Simulation summary

monoclinic Zn$_3$Te$_2$Se [Cc], F$_{\mathrm{i}}$ by r2SCAN+rVV10 → volume that one added F atom takes up 3.8 Å³, change of the cell's net moment with one F atom added 0.00 μB
Ni7PtSi8 [P-1], interstitial F by r2SCAN meta-GGA → volume that one added F atom takes up 15.1 Å³, change of the cell's net moment with one F atom added 0.00 μB
hexagonal Ba$_4$Nb$_2$O$_9$ [P6$_3$/m], F$_{\mathrm{i}}$ by r2SCAN meta-GGA → volume that one added F atom takes up -12.5 Å³, change of the cell's net moment with one F atom added 1 μB
cubic MoZn$_7$ [Fm$\bar{3}$m], F$_{\mathrm{i}}$ by r2SCAN meta-GGA (remark: with one Zn atom pushed out of its site) → volume that one added F atom takes up 15.6 Å³
Heusler Ni$_2$VGa, F$_{\mathrm{i}}$ by r2SCAN meta-GGA → volume that one added F atom takes up 20.6 Å³, change of the cell's net moment with one F atom added 3.33 μB
Ti$_2$SiC MAX phase, F$_{\mathrm{i}}$ by r2SCAN meta-GGA → volume that one added F atom takes up 9.9 Å³, change of the cell's net moment with one F atom added 0.00 μB
NiPdSi2 [P21/m], interstitial F by r2SCAN meta-GGA → volume that one added F atom takes up 14.9 Å³, change of the cell's net moment with one F atom added 0.00 μB
Hf2TaC3 [Pnma], interstitial F by r2SCAN meta-GGA (remark: with one C atom pushed out of its site) → volume that one added F atom takes up 14.4 Å³
Mg4Te3S [Pmm2], interstitial F by r2SCAN+rVV10 → volume that one added F atom takes up -1.6 Å³, change of the cell's net moment with one F atom added 0.00 μB
ζ-Ti$_4$N$_3$, F$_{\mathrm{i}}$ by r2SCAN meta-GGA (remark: with one N atom pushed out of its site) → volume that one added F atom takes up 4.8 Å³
scheelite-type YVO$_4$, F$_{\mathrm{i}}$ by r2SCAN meta-GGA → volume that one added F atom takes up 4.2 Å³, change of the cell's net moment with one F atom added 1 μB
cubic FeCo$_{10}$B$_3$ [Fm$\bar{3}$m], F$_{\mathrm{i}}$ by r2SCAN meta-GGA → volume that one added F atom takes up 6.6 Å³, change of the cell's net moment with one F atom added 1.13 μB
monoclinic Y$_2$(CN$_2$)$_3$ [C2/m], F$_{\mathrm{i}}$ by r2SCAN meta-GGA → volume that one added F atom takes up -2.0 Å³, change of the cell's net moment with one F atom added 1 μB
Pt5Ge [C2/m], interstitial F by r2SCAN meta-GGA → volume that one added F atom takes up 18.0 Å³, change of the cell's net moment with one F atom added 0.00 μB
orthorhombic CoAl$_4$ [Cmmm], F$_{\mathrm{i}}$ by r2SCAN meta-GGA → volume that one added F atom takes up 9.5 Å³, change of the cell's net moment with one F atom added 0.00 μB
triclinic ordered Ge$_{0.1875}$Si$_{0.8125}$ [P1], F$_{\mathrm{i}}$ by r2SCAN meta-GGA → volume that one added F atom takes up 11.6 Å³, change of the cell's net moment with one F atom added 0.00 μB